DFT results

At the HSE06 on r2SCAN geometries level, a Zn atom (bonded to 5 O; to 4 O without the defect; 3.83 Å from the defect) at an O vacancy holding two H (charge 0; as two H on metals; the missing O was bonded to 1 Ga and 2 Zn; nearest metals Zn at 1.5 Å, Zn at 2.7 Å, Zn at 2.8 Å, Zn at 3.5 Å and Ga at 3.5 Å) in non-crystalline InGaZnO4 (remark: such values missed their lab check; a learned potential made the glass; the structure isn't a minimum in HSE06; includes a lasting rearrangement of the glass; the sign means little, as η is near 1) shows a ⁶⁷Zn quadrupole coupling constant (C_Q) of -27.6 MHz.